{"formula": "perovskite superlattice with SrTiO3 and BaZrO3 layered parallel to the (001) plane", "case": "2 and 2 cation planes in turn, stress-free, space group Pc, pseudocubic axes a ≤ b", "xc": "DFT (PBEsol)", "remark": "the same calculation in r2SCAN+rVV10 missed its lab check; the cell is polar, so this may be a frozen ferroelectric's response; omits the quantum motion that keeps real SrTiO3 non-polar", "wavenumber of the soft transverse optical phonon polarised along a [1/cm]": 126, "soft TO mode frequency for E ∥ b [1/cm]": 126, "soft-mode frequency ω_s in the c direction [1/cm]": 182, "soft-mode share of the a-axis lattice permittivity": 0.09, "ratio of the soft-mode dielectric strength to the ionic permittivity along b": 0.09, "fraction of the c-axis ionic permittivity due to the soft mode": 0.37}
{"formula": "gas-phase reaction WBr5 + H2 → WHBr4 + HBr", "xc": "transition-state theory on CCSD(T)//ωB97M-V", "remark": "not checked against measurements; spin-orbit coupling is treated only roughly", "decadic logarithm of the rate per molecule (s⁻¹) at T = 200 °C with 100 Pa of the co-reactant": -6.7, "decadic logarithm of the rate per molecule (s⁻¹) at T = 300 °C with 100 Pa of the co-reactant": -4.9, "decadic logarithm of the rate per molecule (s⁻¹) at T = 400 °C with 100 Pa of the co-reactant": -3.7}
{"formula": "Pb grown pseudomorphically on monolayer WSe2", "xc": "r2SCAN+rVV10", "remark": "this method missed its lab check on wetting", "energy per atom to add ML 1, referenced to strain-free bulk metal (negative if wetting) [eV]": 0.50, "ΔE per atom for adding monolayer 2 from unstrained bulk metal [eV]": -0.13, "ΔE per atom for adding monolayer 3 from unstrained bulk metal [eV]": 0.16, "Δγ for the first monolayer, bulk-metal reference [J m-2]": 0.85, "−E_ads per atom for the first monolayer, relative to free atoms (positive = bound) [eV]": 2.60}
{"formula": "fragmentation of gaseous ZrClBr3⁺ to ZrBr3⁺ and a neutral Cl atom", "xc": "ωB97M-V//ωB97X-D3(BJ)", "remark": "not checked against measurements", "dissociation energy at 0 K [eV]": 2.17}
{"formula": "SiH2Cl2 adsorbed on Co/Si-terminated CoSi2(110)", "xc": "rev-vdW-DF2", "remark": "some starts fell apart, so it may be short-lived", "ΔZPE_ads [eV]": 0.01, "net Bader charge of the adsorbate [e]": -0.01, "work function shift on adsorption at 1 adsorbate per 1.21 nm² [eV]": -0.18, "maximum harmonic vibrational wavenumber of the adsorbate [1/cm]": 2229}
{"formula": "F⁺ + V + 2e⁻ channel in the electron ionization of gas-phase VF", "xc": "ωB97M-V//ωB97X-D3(BJ)", "remark": "not checked against measurements; a ground state's spin is unsure", "thermochemical onset at 0 K [eV]": 22.98}
{"formula": "the reaction Ir(C2H4)2(Cp)* → Ir(cyclo[CCHCHCHCH])(C2H4)2* + H* on Ir(211) precovered with 5.5 H per nm²", "case": "1.82 nm² cell", "xc": "harmonic transition-state theory on optB88-vdW//rev-vdW-DF2", "remark": "the same calculation in rev-vdW-DF2 missed its lab check on clean surfaces' barriers; may be too fast, as any rise to the separated fragments isn't counted", "200 °C forward rate constant, log10(k/s⁻¹)": 4.2, "300 °C forward rate constant, log10(k/s⁻¹)": 5.9, "400 °C forward rate constant, log10(k/s⁻¹)": 7.1, "decadic logarithm of the reactive sticking coefficient at 300 °C in the absence of blocking by the layer": 0.0}
{"formula": "reaction NiCp2* → Ni(cyclo[CCHCHCHCH])(Cp)* + H* on Ni(111)", "xc": "harmonic transition-state theory on r2SCAN+rVV10//rev-vdW-DF2", "remark": "the same calculation in rev-vdW-DF2 missed its lab check on barriers", "200 °C forward rate constant, log10(k/s⁻¹)": 4.8, "300 °C forward rate constant, log10(k/s⁻¹)": 6.2, "400 °C forward rate constant, log10(k/s⁻¹)": 7.3, "log10 of the reverse rate constant in s⁻¹ at 300 °C, per site at unit coverages": -10.6, "log10 of the fraction of gas-phase collisions with the surface that lead to reaction at 300 °C": 0.0}
{"formula": "gaseous Cu(acac)2⁺", "case": "triplet, cation of: bis(acetylacetonato)copper", "xc": "ωB97X-D3(BJ)", "remark": "a ground state's spin is unsure", "distance from the Cu centre to the nearest ligand O atom [Å]": 1.860, "longest centre–ligand distance r_max(Cu–O) [Å]": 2.020, "smallest O–Cu–O valence angle [deg]": 87, "maximum O-Cu-O angle [deg]": 175}
{"formula": "T2-phase Ta5GeB2", "case": "r2SCAN-relaxed structure", "xc": "r2SCAN + Boltzmann transport with a constant mean free path", "remark": "not checked against measurements", "three-axis average of the transverse orbital MR at a field-mean free path product of 100 T nm [%]": 2.0, "three-axis average of the transverse orbital MR at a field-mean free path product of 1000 T nm [%]": 56, "orbital contribution to the longitudinal magnetoresistance at Bλ = 100 T nm, averaged over x, y and z [%]": 0.62, "orbital contribution to the longitudinal magnetoresistance at Bλ = 1000 T nm, averaged over x, y and z [%]": 9.7}
{"formula": "Mo(110) with half a monolayer of O adsorbed at three-fold hollows in a (2×1) pattern", "case": "C atom (bonded to 2 H, C and Al, and to Mo of the surface) of intact adsorbed AlEt3, surface coverage 0.89 nm⁻²", "xc": "PBEsol ΔSCF on r2SCAN+rVV10 geometries", "remark": "not checked against measurements; at best metastable, as a reacted form is lower", "core-level C 1s binding-energy shift (relative to C bonded to 2 H, C and Al in gaseous AlEt3, after adding the adsorbate-free surface's work function) [eV]": -0.97}
{"formula": "gas-phase reaction HfCl4 + Si(OCH3)(OSiH3)3 → Hf(OSi(OSiH3)3)Cl3 + CH3Cl", "case": "second reactant: a molecular model of a methoxy group; surface modeled: silica", "xc": "ωB97X-D3(BJ)", "r(Hf–Cl) of the reacting bond in the first reactant [Å]": 2.31, "Mayer bond order of the reacting Hf-Cl bond in the first reactant": 1.17, "Hirshfeld stockholder charge of the first reactant's hafnium atom [e]": 0.66, "separation between the C and O atoms of the second reactant's reacting bond [Å]": 1.42, "Mayer bond order of the second reactant's reacting carbon–oxygen bond": 0.87, "q_Hirshfeld(C) in reactant 2 [e]": -0.02}
{"formula": "loss of one H atom from adsorbed CH2 to the Pt(111) surface, leaving CH* and H*", "xc": "harmonic transition-state theory on optB88-vdW//rev-vdW-DF2", "remark": "the same calculation in rev-vdW-DF2 missed its lab check on barriers", "200 °C forward rate constant, log10(k/s⁻¹)": 11.0, "300 °C forward rate constant, log10(k/s⁻¹)": 11.3, "400 °C forward rate constant, log10(k/s⁻¹)": 11.6, "log10 of the reverse rate constant in s⁻¹ at 300 °C, per site at unit coverages": 5.9}
{"formula": "the gas-phase dissociation GeOI2 → GeOI + I", "xc": "CCSD(T)//ωB97X-D3(BJ)", "remark": "not checked against measurements", "bond strength (BDE, 0 K) [eV]": 2.05}
{"formula": "amorphous In-Ga oxide (In:Ga = 2:1)", "case": "O atom (bonded to 3 In; to 2 In and 1 Ga without the defect; 2.82 Å from the defect) at interstitial H (charge -1; as a hydroxyl; nearest metals Ga at 2.4 Å, In at 2.7 Å, In at 2.8 Å, In at 2.8 Å and In at 3.2 Å)", "xc": "DFT (r2SCAN)", "remark": "not checked against measurements; a learned potential made the glass; it may ionize in a larger cell; metals trap two of the electrons, and in HSE06 such forms are almost never as stable as charge +1; without the cell's charged background, about 0.2 eV higher per unit of positive charge; with the core hole its sign may differ", "initial-state O 1s binding energy relative to the average for oxygen in the defect-free film [eV]": -0.68, "ΔE_B(O 1s, initial state) with respect to the same site in the defect-free cell [eV]": -0.67}
{"formula": "amorphous phase of InGaZnO4 (270 K/ps quench)", "case": "Zn atom (bonded to 5 O; 2.33 Å from the defect) at interstitial H (charge +1; as a hydroxyl; nearest metals Zn at 2.3 Å, In at 2.6 Å, Ga at 2.6 Å, Zn at 2.7 Å and In at 3.0 Å)", "xc": "DFT (r2SCAN)", "remark": "such values missed their lab check; a learned potential made the glass", "⁶⁷Zn quadrupole coupling C_Q (eQV_zz/h) [MHz]": 16.8, "asymmetry parameter η of the electric field gradient tensor": 0.08}